Simulation summary

formula & symmetry & system & theory & result \\
\hline
Cr1 Cu1 O3 S1 Sr2 & #59 & spins parallel & PBEsol & unit-cell edge length a 3.866 Å; b lattice parameter 3.866 Å; c 15.30 Å; density 5.387 g/cm³; average nearest-neighbor distance ⟨d$_{NN}$⟩ 2.170 Å \\
As3 P1 Si2 Zn2 & #5 & - & r2SCAN & unit-cell edge length a 12.11 Å; b lattice parameter 5.557 Å; c 5.537 Å; density 4.423 g/cm³; average nearest-neighbor distance ⟨d$_{NN}$⟩ 2.327 Å; lattice angle β of the conventional cell 116.8 ° \\
Al1 B4 Mn3 & #47 & - & PBEsol & unit-cell edge length a 2.796 Å; b lattice parameter 2.917 Å; c 8.104 Å; density 5.905 g/cm³; average nearest-neighbor distance ⟨d$_{NN}$⟩ 1.952 Å \\
Bi2 O6 Te1 & #41 & -0.75% biaxial strain in the (001) plane & r2SCAN & unit-cell edge length a 5.344 Å; b lattice parameter 16.57 Å; c 5.415 Å; density 8.886 g/cm³; average nearest-neighbor distance ⟨d$_{NN}$⟩ 2.047 Å; minimum distance from O to its nearest neighbors 1.867 Å \\
zinc-blende Si$_{0.5}$Sn$_{0.5}$ & - & - & r2SCAN & unit-cell edge length a 6.015 Å; density 4.481 g/cm³; average nearest-neighbor distance ⟨d$_{NN}$⟩ 2.605 Å; minimum distance from Si to its nearest neighbors 2.605 Å; distance from silicon to the furthest atom in its first coordination sphere 2.605 Å \\
Ba1 F6 Pb1 Sr1 & #44 & - & HSE06 & unit-cell edge length a 4.242 Å; b lattice parameter 5.993 Å; c 12.68 Å; density 5.627 g/cm³; average nearest-neighbor distance ⟨d$_{NN}$⟩ 2.545 Å; minimum distance from Sr to its nearest neighbors 2.525 Å \\
Ag1 Ni3 Sb1 Sn2 & #8 & at 12 GPa & r2SCAN & unit-cell edge length a 11.68 Å; b lattice parameter 4.024 Å; c 4.933 Å; density 9.652 g/cm³; average nearest-neighbor distance ⟨d$_{NN}$⟩ 2.476 Å; minimum distance from Ni to its nearest neighbors 2.430 Å \\
S5 Ti1 & #63 & - & r²SCAN+D3(BJ) & unit-cell edge length a 3.341 Å; b lattice parameter 12.74 Å; c 11.31 Å; density 2.870 g/cm³; average nearest-neighbor distance ⟨d$_{NN}$⟩ 2.245 Å \\